Relaxed structures from a DFT study of interstitial Ar in Bi3SbTe6 (R-3m)

They can include metastable forms and reference structures, such as a clean host or a free molecule. Learned potentials proposed many of the starting structures, and made any amorphous part.

A periodic cell (ArBi18Sb6Te36, charge +3, atomic moments summing to 0.6 μB), relaxed in r2SCAN+rVV10:
61
Lattice="-4.3691 -2.5225 -10.4233 8.7383 5.045 -10.4233 0 -15.1351 0" pbc="T T T"
Sb 4.024 -7.333 -19.336
Bi 4.333 -0.013 -18.812
Te 2.185 -6.353 -17.222
Te 2.015 1.121 -17.177
Te 4.332 -2.537 -17.052
Te 5.376 -8.409 -17.007
Ar 3.767 -11.004 -16.686
Te -0.048 -12.743 -14.261
Te -0.019 -5.083 -14.275
Te 6.57 -1.217 -14.261
Te 2.189 -8.858 -14.184
Te 4.341 -5.163 -14.249
Te 2.117 -1.276 -14.18
Te 6.44 -8.864 -14.045
Te 4.369 2.355 -14.035
Bi 6.547 -3.768 -12.605
Bi 2.074 -11.498 -12.533
Bi -2.163 -11.31 -12.524
Bi -0.051 -7.57 -12.483
Sb 4.238 -7.599 -12.495
Bi 2.203 -3.855 -12.54
Bi -2.202 -3.776 -12.548
Sb -0.025 -0.038 -12.499
Bi 4.358 -0.131 -12.378
Bi 6.562 3.687 -12.369
Te -2.205 -13.824 -10.528
Te 6.481 -6.347 -10.469
Te 2.14 1.161 -10.461
Te -4.362 -17.645 -10.419
Te 4.244 -10.181 -10.443
Te -0.025 -10.099 -10.416
Te -2.224 -6.325 -10.439
Te 2.114 -6.341 -10.434
Te 4.361 -2.659 -10.429
Te -0.071 -2.526 -10.374
Te 6.572 1.207 -10.446
Bi 6.216 -9.068 -8.657
Bi -2.239 -8.732 -8.465
Bi -1.992 -1.187 -8.471
Bi 0.122 -12.63 -8.416
Bi 2.069 -8.83 -8.356
Bi 4.229 -5.125 -8.357
Sb -0.082 -5.046 -8.38
Bi 2.232 -1.353 -8.382
Bi 6.482 -1.246 -8.361
Sb 4.332 2.376 -8.43
Te 2.285 -11.438 -6.705
Te -2.149 -3.752 -6.721
Te 0.135 -0.034 -6.658
Te 4.322 -7.661 -6.642
Te -0.086 -7.513 -6.647
Te 2.081 -3.863 -6.631
Te 4.353 0.007 -6.629
Te -1.816 -11.207 -6.444
Te 2.132 -6.273 -3.864
Te 0.055 -10.079 -3.814
Te -0.042 -2.528 -3.842
Te 2.21 1.272 -3.805
Sb 0.002 -4.993 -2.216
Bi 0.072 -12.607 -2.017
Te -0.037 -7.413 -0.164

A periodic cell (ArBi18Sb6Te36), relaxed in r2SCAN+rVV10 with forces of up to 0.17 eV/Å left:
61
Lattice="-4.3691 -2.5225 -10.4233 8.7383 5.045 -10.4233 0 -15.1351 0" pbc="T T T"
Sb 4.423 -7.498 -18.891
Bi 4.394 -0.039 -18.833
Te 2.04 1.06 -17.334
Te 4.524 -9.876 -17.247
Te 2.275 -6.363 -17.084
Te 4.361 -2.515 -16.999
Ar 2.285 -11.464 -15.629
Te 0.035 -5.036 -14.261
Te 4.392 -5.086 -14.189
Te 2.117 -1.189 -14.172
Te 6.62 -1.209 -14.189
Te 6.487 -8.81 -14.133
Te -0.151 -12.782 -14.032
Te 2.303 -8.682 -14.006
Te 4.611 2.472 -13.966
Bi -2.118 -3.794 -12.498
Bi 2.206 -3.749 -12.493
Bi 6.585 -3.743 -12.507
Bi -2.252 -11.359 -12.432
Bi 0.012 -7.523 -12.441
Sb 4.417 -7.49 -12.39
Sb -0.046 -0.049 -12.397
Bi 4.408 -0.035 -12.386
Bi 2.203 -11.383 -12.322
Bi 6.701 3.805 -12.342
Te 2.107 1.193 -10.465
Te -2.183 -13.863 -10.422
Te -0.047 -10.113 -10.45
Te 4.375 -10.085 -10.424
Te -2.164 -6.302 -10.423
Te 2.183 -6.279 -10.419
Te 6.609 -6.258 -10.402
Te 0.045 -2.593 -10.399
Te -4.254 -2.47 -10.364
Te 4.38 -2.54 -10.398
Te 8.717 -2.432 -10.441
Te 6.595 1.225 -10.412
Bi 6.562 -8.793 -8.525
Sb 4.311 2.424 -8.513
Bi 2.11 -8.832 -8.443
Sb -0.026 -5.041 -8.362
Bi 4.358 -5.037 -8.398
Bi -2.076 -1.228 -8.38
Bi 0.004 -12.621 -8.348
Bi -2.216 -8.8 -8.338
Bi 2.177 -1.302 -8.331
Bi 6.553 -1.288 -8.336
Te 4.229 -7.541 -6.773
Te -2.219 -11.354 -6.655
Te 2.273 -11.38 -6.713
Te 4.36 0.054 -6.661
Te -0.007 -7.516 -6.643
Te -2.121 -3.785 -6.643
Te 2.142 -3.828 -6.633
Te 0.05 0.017 -6.555
Te -0.012 -10.084 -3.842
Te 2.153 -6.29 -3.767
Te 0.043 -2.563 -3.759
Te 2.224 1.27 -3.778
Bi 0.012 -12.592 -2.073
Sb 0.057 -5.037 -2.051

A periodic cell (ArBi18Sb6Te36, charge +2), relaxed in r2SCAN+rVV10:
61
Lattice="-4.3691 -2.5225 -10.4233 8.7383 5.045 -10.4233 0 -15.1351 0" pbc="T T T"
Sb 4.361 -7.634 -18.802
Bi 4.386 -0.041 -18.829
Te 2.253 -6.306 -17.166
Te 4.548 -2.607 -17.193
Te 4.453 -10.037 -17.074
Te 2.129 1.218 -17.135
Ar 1.244 -2.508 -16.793
Te 0.086 -12.735 -14.267
Te 2.276 -8.79 -14.253
Te 4.359 -5.132 -14.252
Te -0.067 -5.017 -14.341
Te 4.411 2.479 -14.306
Te 6.572 -1.254 -14.234
Te 6.507 -8.767 -14.149
Te 2.145 -1.133 -13.999
Bi -2.036 -11.377 -12.674
Bi 2.248 -11.369 -12.568
Bi -2.251 -3.819 -12.574
Bi 2.126 -3.807 -12.554
Bi 6.645 -3.815 -12.639
Bi 6.553 3.725 -12.584
Bi 0.036 -7.526 -12.538
Sb 4.358 -7.5 -12.534
Bi 4.446 0.035 -12.408
Sb 0.022 -15.102 -12.314
Te 0.072 -10.081 -10.551
Te -0.164 -2.629 -10.617
Te -4.242 -10.183 -10.54
Te -2.211 -6.334 -10.539
Te 2.163 -6.281 -10.483
Te 4.432 -2.586 -10.487
Te -2.199 -13.825 -10.403
Te 2.199 -13.835 -10.447
Te 8.72 -10.06 -10.4
Te 6.479 -6.303 -10.376
Te 6.607 1.278 -10.448
Te 4.403 -10.172 -10.344
Bi 2.148 -1.547 -8.843
Bi 6.92 -1.446 -8.752
Sb 4.24 -12.438 -8.489
Bi -2.053 -8.831 -8.495
Bi -2.253 -1.338 -8.541
Bi -0.058 -12.525 -8.449
Bi 2.207 -8.737 -8.402
Sb -0.025 -5.112 -8.435
Bi 4.368 -5.115 -8.355
Bi 6.565 -8.807 -8.327
Te 2.059 -3.822 -6.797
Te -2.247 -11.337 -6.721
Te 2.208 -11.239 -6.744
Te 0.012 -7.498 -6.677
Te -2.126 -3.821 -6.736
Te 4.365 -7.567 -6.563
Te -0.113 -14.958 -6.546
Te 2.637 0.121 -6.497
Te 0.038 -10.126 -3.895
Te -0.068 -2.641 -3.887
Te 2.15 -6.269 -3.844
Te 2.181 -13.705 -3.549
Sb 0.033 -5.035 -2.107
Bi -0.053 -12.542 -1.936

A periodic cell (ArBi36Sb12Te72), relaxed in r2SCAN+rVV10:
121
Lattice="-4.3691 -12.6126 10.4233 -13.1074 2.5225 10.4233 -13.1074 -2.5225 -10.4233" pbc="T T T"
Te -15.335 -3.806 -6.676
Te -15.342 -6.268 -3.767
Te -17.474 -2.592 -3.76
Te -13.081 -2.519 -3.826
Te -8.682 -2.606 -3.69
Bi -15.286 -8.84 -2.08
Sb -17.481 -5.056 -2.052
Bi -13.082 -5.046 -2.088
Bi -19.682 -1.267 -2.078
Bi -15.267 -1.263 -2.075
Bi -10.914 -1.281 -2.052
Sb -8.781 -5.056 -1.925
Bi -6.592 -1.208 -1.923
Te -17.476 -7.596 -0.079
Te -13.051 -7.589 -0.082
Te -19.667 -3.786 -0.051
Te -15.287 -3.786 -0.053
Te -15.273 -11.34 -0.026
Te -8.751 -7.575 0.03
Te -10.921 -3.789 -0.01
Te -6.56 -3.787 0.046
Te -17.422 -15.096 0.054
Te -8.796 0.018 0.077
Bi -19.689 -6.367 1.915
Bi -15.257 -6.365 1.917
Sb -21.884 -2.499 1.906
Bi -17.47 -2.55 1.855
Sb -13.06 -2.52 1.914
Bi -15.254 -13.836 2.034
Bi -21.853 -10.115 2.027
Sb -17.464 -10.093 1.977
Bi -13.091 -10.097 2.011
Bi -24.02 -6.287 2.045
Bi -10.929 -6.293 2.042
Sb -4.37 -2.512 2.043
Bi -19.657 -13.851 2.053
Bi -6.579 -6.308 2.067
Bi -26.187 -2.51 2.065
Bi -8.765 -2.527 2.079
Te -17.474 -5.234 3.549
Te -19.844 -1.213 3.519
Te -15.096 -1.249 3.536
Te -17.446 -12.514 3.726
Te -24.079 -8.859 3.729
Te -19.596 -8.869 3.688
Te -15.337 -8.867 3.689
Te -10.867 -8.867 3.72
Te -6.635 -8.882 3.749
Te -13.161 -4.968 3.68
Te -21.787 -4.943 3.669
Te -23.937 -1.277 3.717
Te -11.016 -1.326 3.747
Te -21.841 -12.601 3.81
Te -13.069 -12.58 3.779
Te -8.764 -5.054 3.818
Te -26.188 -5.032 3.811
Te -4.374 -4.976 3.752
Te -6.509 -1.299 3.758
Ar -17.473 -2.517 5.202
Te -26.194 -7.634 6.645
Te -21.812 -7.573 6.587
Te -13.147 -7.604 6.635
Te -4.378 -7.577 6.605
Te -8.77 -0.012 6.604
Te -24.089 -11.311 6.661
Te -19.582 -11.304 6.664
Te -15.346 -11.319 6.693
Te -10.882 -11.321 6.726
Te -6.623 -11.314 6.727
Te -8.774 -7.667 6.687
Te -17.471 -7.612 6.713
Te -11.022 -3.769 6.699
Te -6.516 -3.76 6.668
Te -23.938 -3.724 6.667
Te -13.171 -0.103 6.745
Te -19.848 -3.803 6.872
Te -15.115 -3.84 6.894
Te -17.482 0.187 6.869
Bi -21.842 -10.065 8.338
Bi -24.001 -6.313 8.335
Bi -8.773 -2.534 8.35
Sb -26.212 -10.083 8.386
Sb -17.478 -10.086 8.402
Bi -13.125 -10.088 8.404
Sb -8.756 -10.089 8.436
Bi -4.366 -10.064 8.387
Bi -19.695 -6.351 8.44
Bi -10.965 -6.345 8.382
Bi -6.564 -6.328 8.361
Bi -10.939 1.243 8.369
Bi -15.27 -6.379 8.471
Sb -13.077 -2.548 8.509
Bi -15.268 1.321 8.503
Bi -17.483 -2.502 8.559
Te -26.227 -12.59 10.363
Te -21.84 -12.615 10.377
Te -17.462 -12.611 10.385
Te -24.016 -8.787 10.351
Te -19.661 -8.833 10.415
Te -10.945 -8.841 10.44
Te -6.557 -8.828 10.416
Te -8.796 -5.083 10.362
Te -10.927 -1.261 10.416
Te -8.743 -12.584 10.494
Te -15.308 -8.877 10.487
Te -13.099 -5.07 10.476
Te -17.483 -5.046 10.461
Te -15.29 -1.261 10.468
Bi -24.055 -11.285 12.368
Bi -19.625 -11.312 12.396
Sb -21.844 -7.581 12.436
Bi -15.322 -11.349 12.504
Bi -10.934 -11.339 12.495
Bi -17.482 -7.598 12.499
Sb -13.113 -7.575 12.452
Bi -15.275 -3.779 12.493
Te -21.851 -10.054 14.125
Te -13.132 -10.024 14.194
Te -15.237 -6.349 14.177
Te -17.511 -10.089 14.251
Te -15.247 -8.798 17.109

A periodic cell (ArBi36Sb12Te72, charge +4), relaxed in r2SCAN+rVV10:
121
Lattice="-4.3691 -12.6126 10.4233 -13.1074 2.5225 10.4233 -13.1074 -2.5225 -10.4233" pbc="T T T"
Te -15.332 -3.806 -6.717
Te -17.481 -2.593 -3.75
Te -13.125 -2.548 -3.798
Te -15.398 -6.293 -3.67
Te -8.718 -2.597 -3.719
Bi -19.654 -1.288 -2.073
Bi -6.538 -1.242 -2.066
Bi -15.262 -8.878 -2.035
Sb -17.509 -5.007 -2.003
Bi -13.162 -5.008 -1.994
Bi -15.286 -1.281 -2.033
Bi -10.937 -1.282 -2.049
Sb -8.618 -4.963 -1.901
Te -17.454 -15.11 -0.001
Te -15.314 -11.36 0.047
Te -19.659 -11.325 -0.006
Te -17.467 -7.582 0.013
Te -13.117 -7.575 0.013
Te -8.714 -7.554 0.018
Te -19.684 -3.767 -0.034
Te -15.289 -3.794 -0.033
Te -10.932 -3.773 0.01
Te -6.547 -3.764 -0.01
Te -21.859 -0.021 0.067
Bi -24.094 -6.469 1.461
Bi -19.409 -6.437 1.831
Sb -21.84 -2.226 1.831
Bi -19.675 -13.851 1.998
Bi -21.769 -10.141 1.96
Sb -17.437 -10.133 2.044
Bi -17.493 -2.522 2.049
Sb -13.095 -2.505 1.995
Bi -8.74 -2.509 2.029
Sb -4.323 -2.481 2.018
Bi -26.168 -2.448 1.959
Bi -15.304 -13.802 2.11
Bi -13.097 -10.089 2.072
Bi -15.225 -6.293 2.077
Bi -10.896 -6.274 2.055
Bi -6.551 -6.273 2.06
Te -24.169 -8.825 3.551
Te -19.595 -8.858 3.687
Te -6.614 -8.852 3.728
Te -10.848 -8.847 3.735
Te -17.447 -5.063 3.75
Te -4.336 -4.969 3.701
Te -13.083 -4.947 3.747
Te -23.948 -1.273 3.721
Te -15.243 -1.292 3.71
Te -10.992 -1.286 3.716
Te -6.482 -1.268 3.701
Te -19.712 -1.243 3.708
Te -21.856 -12.593 3.756
Te -13.092 -12.591 3.843
Te -17.508 -12.538 3.772
Te -15.347 -8.858 3.759
Te -8.726 -5.018 3.797
Te -26.551 -4.883 3.886
Ar -21.151 -4.71 3.939
Te -24.131 -6.049 4.671
Te -13.132 -7.604 6.537
Te -17.562 -7.671 6.608
Te -8.73 -7.665 6.613
Te -4.324 -7.591 6.575
Te -15.257 -3.74 6.634
Te -10.985 -3.739 6.621
Te -6.477 -3.738 6.633
Te -17.464 0.01 6.622
Te -13.13 -0.048 6.631
Te -8.736 0.025 6.558
Te -24.134 -11.284 6.693
Te -19.653 -11.325 6.674
Te -15.377 -11.338 6.667
Te -10.855 -11.307 6.67
Te -6.608 -11.309 6.691
Te -21.857 -7.554 6.684
Te -26.231 -7.711 6.804
Te -23.9 -3.752 6.772
Te -19.654 -3.69 6.817
Bi -15.365 -6.367 8.201
Bi -10.946 -6.359 8.238
Bi -6.512 -6.352 8.215
Sb -17.545 -10.147 8.343
Sb -13.119 -2.499 8.307
Bi -8.726 -2.483 8.282
Bi -10.941 1.242 8.284
Sb -26.244 -10.09 8.398
Bi -21.883 -10.126 8.445
Bi -13.115 -10.107 8.357
Sb -8.753 -10.102 8.415
Bi -4.356 -10.095 8.354
Bi -19.685 -6.319 8.39
Bi -17.412 -2.465 8.419
Bi -15.31 1.272 8.386
Bi -23.965 -6.277 8.557
Te -13.195 -5.104 10.286
Te -8.712 -5.066 10.328
Te -10.924 -1.229 10.344
Te -21.863 -12.61 10.397
Te -17.489 -12.608 10.395
Te -13.117 -12.605 10.394
Te -8.728 -12.595 10.407
Te -24.052 -8.844 10.44
Te -19.683 -8.838 10.401
Te -15.32 -8.826 10.39
Te -10.931 -8.813 10.365
Te -17.477 -5.059 10.408
Te -15.242 -1.239 10.431
Sb -13.273 -7.664 12.275
Bi -15.387 -3.853 12.32
Bi -15.325 -11.367 12.428
Bi -19.647 -11.347 12.443
Bi -10.93 -11.328 12.412
Sb -21.833 -7.557 12.443
Bi -17.525 -7.608 12.446
Bi -23.99 -11.266 12.522
Te -13.136 -10.006 14.094
Te -15.26 -6.366 14.078
Te -17.486 -10.102 14.203
Te -21.807 -9.997 14.18
Te -15.244 -8.78 17.075

A periodic cell (ArBi18Sb6Te36), relaxed in r2SCAN+rVV10:
61
Lattice="-4.3691 -2.5225 -10.4233 8.7383 5.045 -10.4233 0 -15.1351 0" pbc="T T T"
Sb 4.322 -7.544 -18.776
Bi 4.464 0.001 -18.838
Te 2.335 1.347 -17.247
Te 4.395 -9.993 -17.062
Te 2.225 -6.329 -17.063
Te 4.346 -2.5 -17.021
Ar 0.005 -15.13 -15.639
Te -0.006 -5.011 -14.251
Te 2.265 -8.78 -14.192
Te 6.462 -8.8 -14.211
Te 4.37 -5.092 -14.206
Te 6.633 -1.22 -14.194
Te 4.362 2.519 -14.202
Te 0.045 -12.489 -13.971
Te 2.308 -1.284 -13.97
Bi 0.027 -7.521 -12.505
Sb 4.377 -7.518 -12.493
Bi 6.607 -3.786 -12.505
Bi 6.55 3.782 -12.495
Bi -2.206 -11.318 -12.426
Bi 2.256 -11.266 -12.383
Bi -2.233 -3.864 -12.438
Bi 2.204 -3.82 -12.426
Bi 4.476 0.019 -12.385
Sb -0.02 -15.143 -12.28
Te -2.253 -13.91 -10.46
Te -0.07 -2.56 -10.462
Te -0.019 -10.056 -10.424
Te 4.441 -10.051 -10.389
Te -2.137 -6.385 -10.428
Te 2.186 -6.307 -10.425
Te 6.509 -6.226 -10.424
Te 4.39 -2.557 -10.425
Te 2.186 1.263 -10.423
Te 6.622 1.299 -10.388
Sb 4.385 2.528 -8.569
Bi -0.107 -12.63 -8.463
Bi 2.114 -1.346 -8.466
Bi 2.167 -8.794 -8.422
Bi 6.605 -8.748 -8.413
Sb -0.005 -5.095 -8.355
Bi -2.18 -1.258 -8.355
Bi 6.575 -1.294 -8.423
Bi -2.238 -8.827 -8.345
Bi 4.344 -5.092 -8.344
Te 2.059 -11.328 -6.876
Te 4.323 -0.121 -6.874
Te -2.265 -11.392 -6.654
Te 2.107 -3.833 -6.657
Te 4.379 -7.602 -6.598
Te 0.001 -7.52 -6.642
Te -2.09 -3.81 -6.641
Te 0.008 0.005 -6.647
Te 0.025 -10.111 -3.829
Te 2.145 -6.285 -3.784
Te -0.024 -2.616 -3.787
Te 2.043 1.179 -3.603
Sb 0.047 -5.065 -2.074
Bi -0.093 -12.612 -2.012
Te 0 -7.565 -0.002
Te 0.001 0 -0.002

A periodic cell (ArBi18Sb6Te36), relaxed in r2SCAN+rVV10 with forces of up to 0.11 eV/Å left:
61
Lattice="-4.3691 -2.5225 -10.4233 8.7383 5.045 -10.4233 0 -15.1351 0" pbc="T T T"
Sb 4.315 -7.562 -18.771
Bi 4.37 -0.02 -18.741
Te 2.163 -13.88 -17.063
Te 4.332 -10.026 -17.053
Te 2.232 -6.306 -17.034
Te 4.405 -2.52 -16.972
Te 4.354 2.511 -14.256
Te 2.256 -8.795 -14.158
Te 6.515 -8.796 -14.159
Te 4.393 -5.08 -14.158
Te 6.59 -1.251 -14.187
Te 0.029 -12.681 -14.143
Te 2.115 -1.242 -14.097
Te 0.202 -5.137 -13.96
Bi -2.166 -11.343 -12.46
Bi 2.236 -11.329 -12.484
Bi 6.613 -3.787 -12.483
Bi 4.39 0.018 -12.461
Bi 6.494 -11.361 -12.436
Sb 4.42 -7.57 -12.445
Sb 0.061 -15.07 -12.332
Bi 0.047 -7.624 -12.34
Bi -2.149 -3.833 -12.308
Bi 2.299 -3.777 -12.334
Te -2.203 -13.85 -10.369
Te -4.328 -10.162 -10.39
Te 0.015 -10.127 -10.371
Te 4.355 -10.005 -10.433
Te -2.241 -6.374 -10.441
Te 2.208 -6.342 -10.364
Te 6.551 -6.283 -10.381
Te -0.002 -2.539 -10.369
Te 6.564 1.268 -10.416
Te 8.677 5.009 -10.445
Te 4.434 -2.487 -10.34
Te 2.246 1.293 -10.346
Sb 4.435 -12.554 -8.457
Bi 2.171 -1.246 -8.489
Bi -2.294 -16.408 -8.412
Sb -0.045 -5.159 -8.433
Bi 6.653 -1.242 -8.391
Bi -0.033 -12.611 -8.342
Bi -2.197 -8.885 -8.315
Bi 2.186 -8.891 -8.309
Bi 6.515 -8.809 -8.343
Bi 4.372 -5.099 -8.338
Te 2.046 -3.984 -6.816
Te 4.558 0.214 -6.832
Te -0.194 -15.118 -6.749
Te -2.125 -3.824 -6.662
Te -2.249 -11.393 -6.598
Te 2.277 -11.43 -6.623
Te -0.002 -7.553 -6.627
Te 4.365 -7.591 -6.544
Ar 2.292 -1.247 -5.211
Te 0.026 -10.091 -3.806
Te 2.141 -6.275 -3.721
Te -0.132 -2.71 -3.597
Te 2.291 -13.695 -3.507
Bi 0 -12.56 -1.952
Sb -0.018 -5.113 -1.977

A periodic cell (ArBi18Sb6Te36, charge +4), relaxed in HSE06:
61
Lattice="-4.3691 -2.5225 -10.4233 8.7383 5.045 -10.4233 0 -15.1351 0" pbc="T T T"
Sb 4.462 -7.635 -18.829
Bi 4.367 -0.026 -18.84
Te 2.123 -13.835 -17.197
Te 2.33 -6.374 -17.211
Te 4.423 -10.033 -17.083
Te 4.433 -2.567 -17.128
Te 0.087 -12.671 -14.288
Te 2.264 -8.746 -14.273
Te 4.396 -5.072 -14.289
Te 4.422 2.543 -14.292
Te 6.485 -8.769 -14.167
Te -0.035 -5.05 -14.166
Te 6.654 -1.208 -14.223
Te 2.206 -1.172 -14.096
Bi 6.696 -3.824 -12.668
Bi -2.041 -11.39 -12.625
Bi 2.244 -11.282 -12.621
Sb 4.387 -7.436 -12.616
Sb 0.12 -15.05 -12.468
Bi 6.51 -11.369 -12.483
Bi 0.054 -7.583 -12.479
Bi 2.207 -3.783 -12.542
Bi 4.467 0.074 -12.5
Bi -2.255 -3.868 -12.42
Te 2.177 -13.827 -10.562
Te -2.157 -13.866 -10.467
Te 0.031 -10.094 -10.479
Te 2.177 -6.272 -10.462
Te 6.579 -6.302 -10.489
Te 4.465 -2.559 -10.544
Te -0.02 -2.532 -10.52
Te -4.272 -10.186 -10.435
Te 8.729 -10.057 -10.422
Te 4.366 -10.02 -10.406
Te -2.149 -6.336 -10.4
Te 6.584 1.28 -10.448
Bi 2.226 -1.408 -8.998
Sb 4.396 -12.216 -8.632
Bi 6.902 -1.438 -8.631
Bi 0.029 -12.543 -8.486
Sb -0.127 -5.114 -8.522
Bi 4.5 -5.107 -8.492
Bi -2.272 -1.329 -8.487
Bi -2.101 -8.863 -8.356
Bi 2.165 -8.709 -8.368
Bi 6.588 -8.732 -8.342
Te 2.167 -3.762 -6.911
Te 2.262 -11.295 -6.785
Te -2.194 -11.409 -6.7
Te -0.002 -7.454 -6.668
Te -2.144 -3.826 -6.748
Te 4.382 -7.522 -6.623
Ar 5.07 0.351 -6.59
Te -0.275 -14.974 -6.541
Te 2.107 -1.055 -5.814
Te 0.08 -10.104 -3.922
Te 2.143 -6.254 -3.77
Te -0.077 -2.679 -3.651
Te 2.236 1.237 -3.688
Bi 0.013 -12.57 -2.057
Sb -0.015 -5.107 -2.056

A periodic cell (ArBi18Sb6Te36, charge +2), relaxed in HSE06:
61
Lattice="-4.3691 -2.5225 -10.4233 8.7383 5.045 -10.4233 0 -15.1351 0" pbc="T T T"
Te 4.361 -12.58 -20.822
Sb 4.369 -7.647 -18.804
Bi 4.38 -0.044 -18.837
Te 2.131 -13.892 -17.166
Te 2.276 -6.335 -17.2
Te 4.551 -2.61 -17.232
Te 4.451 -10.039 -17.092
Ar 1.234 -2.533 -16.755
Te -0.066 -5.035 -14.289
Te 4.411 2.488 -14.281
Te 0.088 -12.723 -14.248
Te 2.281 -8.793 -14.224
Te 4.368 -5.144 -14.228
Te 6.574 -1.259 -14.212
Te 6.514 -8.775 -14.134
Te 2.142 -1.124 -13.956
Bi -2.024 -11.372 -12.666
Bi 2.244 -11.373 -12.556
Bi -2.241 -3.815 -12.574
Bi 6.649 -3.811 -12.631
Bi 6.559 3.709 -12.588
Bi 0.039 -7.535 -12.517
Sb 4.368 -7.499 -12.549
Bi 2.127 -3.809 -12.548
Bi 4.452 0.043 -12.407
Sb 0.016 -15.095 -12.318
Te 0.073 -10.082 -10.553
Te -0.17 -2.623 -10.633
Te -4.25 -10.177 -10.537
Te -2.22 -6.331 -10.55
Te 2.162 -6.277 -10.485
Te 4.413 -2.563 -10.47
Te 6.614 1.273 -10.462
Te -2.195 -13.827 -10.404
Te 2.207 -13.834 -10.444
Te 6.49 -6.302 -10.378
Te 4.404 -10.183 -10.332
Bi 2.131 -1.539 -8.828
Bi 6.93 -1.455 -8.758
Bi -2.268 -1.351 -8.558
Bi -0.063 -12.529 -8.451
Sb 4.249 -12.403 -8.506
Bi -2.055 -8.829 -8.506
Bi 2.197 -8.735 -8.407
Sb -0.032 -5.115 -8.434
Bi 4.375 -5.123 -8.369
Bi 6.565 -8.794 -8.333
Te 2.211 -11.243 -6.776
Te -2.136 -3.831 -6.759
Te 2.049 -3.839 -6.831
Te -2.247 -11.331 -6.748
Te 0.006 -7.494 -6.7
Te -0.117 -14.929 -6.555
Te 4.356 -7.568 -6.586
Te 2.604 0.125 -6.489
Te 0.04 -10.118 -3.86
Te -0.074 -2.65 -3.877
Te 2.153 -6.27 -3.825
Te 2.184 -13.707 -3.537
Sb 0.039 -5.024 -2.115
Bi -0.045 -12.542 -1.937

A periodic cell (ArBi18Sb6Te36), relaxed in HSE06:
61
Lattice="-4.3691 -2.5225 -10.4233 8.7383 5.045 -10.4233 0 -15.1351 0" pbc="T T T"
Bi 4.389 -0.034 -18.974
Sb 4.346 -7.607 -18.799
Te 1.968 -13.892 -17.343
Te 4.313 -2.698 -17.286
Te 4.381 -10.04 -17.115
Te 2.213 -6.359 -17.113
Ar 4.378 0.019 -15.646
Te -0.02 -5.074 -14.259
Te 2.253 -8.795 -14.181
Te 6.531 -8.781 -14.166
Te 4.363 -5.101 -14.167
Te 0.01 -12.702 -14.149
Te 4.418 -12.431 -13.973
Te 1.957 -1.292 -13.98
Te 6.762 -1.249 -13.933
Bi -2.155 -11.359 -12.494
Bi 0.053 -7.563 -12.509
Sb 4.395 -7.531 -12.479
Bi -2.156 -3.782 -12.493
Sb -0.082 -15.144 -12.402
Bi 2.18 -11.306 -12.408
Bi 6.609 -11.262 -12.37
Bi 2.125 -3.852 -12.443
Bi 6.6 -3.814 -12.429
Bi 4.348 0.031 -12.305
Te 2.103 -13.907 -10.47
Te 2.244 -6.374 -10.453
Te 4.303 -2.562 -10.469
Te -2.24 -13.805 -10.409
Te -4.352 -10.12 -10.427
Te -0.004 -10.086 -10.424
Te 4.351 -10.059 -10.421
Te -2.107 -6.275 -10.385
Te 6.556 -6.311 -10.426
Te -4.301 -2.482 -10.38
Te 0.002 -2.522 -10.431
Te 6.554 1.261 -10.423
Sb 4.266 -12.612 -8.482
Sb 0.086 -5.032 -8.462
Bi 6.5 -1.35 -8.474
Bi -2.119 -16.325 -8.416
Bi -2.187 -8.869 -8.433
Bi 2.153 -8.819 -8.36
Bi 6.506 -8.803 -8.417
Bi 4.358 -5.104 -8.358
Bi 2.158 -1.263 -8.36
Bi -0.054 -12.614 -8.348
Te -1.942 -3.747 -6.887
Te 4.374 0.072 -6.752
Te -2.255 -11.384 -6.673
Te 2.21 -11.387 -6.7
Te -0.01 -7.472 -6.706
Te 2.169 -3.813 -6.679
Te 0.022 -15.105 -6.599
Te 4.353 -7.58 -6.612
Te 2.201 -13.847 -3.759
Te 0.016 -10.078 -3.818
Te 2.153 -6.267 -3.731
Te -0.007 -2.593 -3.675
Bi 0.016 -12.554 -2.075
Sb 0.097 -5.043 -1.948

A periodic cell (ArBi18Sb6Te36, charge +1, net moment 1 μB), relaxed in HSE06:
61
Lattice="-4.3691 -2.5225 -10.4233 8.7383 5.045 -10.4233 0 -15.1351 0" pbc="T T T"
Sb 4.459 -7.617 -18.915
Bi 4.214 -0.021 -18.933
Te 2.039 -13.845 -17.216
Te 4.434 -10.004 -17.178
Te 2.341 -6.341 -17.239
Te 4.298 -2.479 -17.107
Te 5.943 1.322 -16.723
Te -0.003 -12.352 -14.415
Te 2.191 -1.078 -14.37
Te 4.428 -5.1 -14.275
Te 0.037 -5.011 -14.318
Te 6.553 -8.759 -14.238
Te 2.24 -8.741 -14.162
Te 4.277 -12.428 -14.104
Te 6.547 -1.199 -14.137
Sb 0.035 -14.746 -12.986
Bi -2.287 -3.798 -12.673
Bi 2.417 -3.783 -12.661
Bi 0.037 -7.514 -12.481
Bi 6.577 -3.74 -12.493
Bi 4.328 0.112 -12.518
Bi -2.212 -11.353 -12.417
Bi 2.165 -11.247 -12.379
Bi 6.535 -11.176 -12.446
Sb 4.314 -7.515 -12.427
Ar 0.047 -1.985 -11.148
Te 2.297 -6.239 -10.624
Te -2.128 -13.915 -10.48
Te 2.117 -13.858 -10.469
Te 4.348 -9.986 -10.474
Te 6.582 -6.274 -10.484
Te -2.22 -6.224 -10.517
Te 4.298 -2.449 -10.488
Te 6.493 1.304 -10.45
Te -0.081 -10.016 -10.401
Te -4.284 -2.5 -10.447
Te 0.224 -3.887 -8.72
Bi -0.034 -12.644 -8.465
Sb 4.271 -12.568 -8.474
Bi 4.497 -4.983 -8.496
Bi -2.271 -8.795 -8.434
Bi 2.177 -8.758 -8.439
Bi 6.579 -8.774 -8.439
Bi 6.523 -1.204 -8.418
Bi -2.084 -1.506 -8.168
Bi 2.183 -1.29 -8.132
Te -2.252 -11.359 -6.765
Te 2.207 -11.291 -6.778
Te 4.4 -7.476 -6.757
Te 4.4 0.221 -6.695
Te -0.074 -7.752 -6.614
Te -0.013 -15.091 -6.52
Te 2.778 -3.558 -6.313
Sb -0.167 -4.898 -6.194
Te 2.217 -13.748 -3.924
Te -0.01 -10.081 -3.777
Te -0.053 -2.513 -3.76
Te 2.107 -6.252 -3.658
Bi 0.018 -12.577 -2.116
Sb 0.098 -4.994 -1.882
Te -0.022 -7.512 -0.07
